{"formula": "Na2CN2", "sg": "#12", "xc": "SevenNet-0 (machine-learned potential)", "remark": "doubtful", "Voigt–Reuss–Hill shear modulus [GPa]": 19.95, "E_VRH [GPa]": 51.85, "C11 [GPa]": 64.28, "C12 [GPa]": 18.53, "C13 [GPa]": 22.24, "C33 [GPa]": 168.9}
{"formula": "Ti2ZnO", "sg": "P21/m", "xc": "HSE06", "density of states within about 0.4 eV of the Fermi energy [states/eV per atom]": 0.463}
{"formula": "YGa4(100) surface", "sg": "#74", "case": "slab thickness = 4.4 Å", "xc": "HSE06", "remark": "doubtful: it includes the strain energy of another functional's geometry", "γ_surf [J/m²]": 0.91}
{"formula": "In6GaAs5Sb2", "sg": "#8", "case": "aluminum at the indium position (site 1 of 6), 1 in every 18 substituted", "xc": "r2SCAN", "lattice constant a [Å]": 7.543, "b lattice parameter [Å]": 4.355, "c lattice constant [Å]": 25.08, "doped-site bond distance d_avg, averaged over the 4 nearest neighbours [Å]": 2.584, "relative change in volume per atom [%]": -0.983}
{"formula": "K2PtSb2", "sg": "Cmcm", "case": "(100) surface, 13.8 Å film", "xc": "PBEsol", "γ_surf [J/m²]": 0.20}
{"formula": "CoCrAs2", "sg": "#31", "xc": "PBEsol", "formation enthalpy [eV per atom]": -0.27}
{"formula": "Ga6Al2P3As5", "sg": "Pm", "case": "neutral Al-on-P antisite (site 1 of 3), 32-atom cell", "xc": "mBEEF", "remark": "doubtful: the moment doesn't fit the electron count, so bands are partly filled on this k-mesh", "total spin magnetic moment of the cell [μ_B]": 0.593, "largest local spin magnetic moment μ_spin [μ_B]": 0.062}
{"formula": "InGa6N7", "sg": "#146", "case": "neutral interstitial nitrogen, supercell size: 28 atoms", "xc": "HSE06", "theoretical HOMO-LUMO gap [eV]": 1.273, "total spin magnetic moment of the cell [μ_B]": 1, "largest local spin magnetic moment μ_spin [μ_B]": 0.309}
{"formula": "Mn2CoAl", "sg": "#216", "xc": "HSE06", "formation enthalpy [eV per atom]": -0.08}
{"formula": "Ta2BP", "sg": "#194", "xc": "PET-OMAD-S (machine-learned potential)", "Voigt–Reuss–Hill shear modulus [GPa]": 138.9, "E_VRH [GPa]": 343.1, "C11 [GPa]": 341.1, "C12 [GPa]": 122.3, "C13 [GPa]": 156.5, "C33 [GPa]": 405.7}
{"formula": "BaSrCuAsO", "sg": "#6", "xc": "AM05", "remark": "doubtful: it includes the strain energy of another functional's geometry", "formation enthalpy [eV per atom]": -1.38}
{"formula": "V3Ga2(100) surface", "sg": "#127", "case": "slab thickness = 6.5 Å", "xc": "HSE06", "work function [eV]": 4.47}
{"formula": "LaNi4Ge2(101) surface", "sg": "#140", "case": "slab thickness = 7.8 Å", "xc": "PBEsol", "work function [eV]": 3.81}
{"formula": "La2Al2SiGeO10", "sg": "#5", "xc": "PBEsol", "formation enthalpy [eV per atom]": -3.02}
{"formula": "Ti4TaAl2C3", "sg": "#160", "case": "chlorine at the carbon position (site 3 of 3), 1 in every 12 substituted", "xc": "HSE06", "density of states within about 0.4 eV of the Fermi energy [states/eV per atom]": 0.279}
{"formula": "Ag2CuAl2(0001) surface", "sg": "#166", "case": "slab thickness = 10.7 Å", "xc": "LDA", "remark": "doubtful", "work function [eV]": 5.01}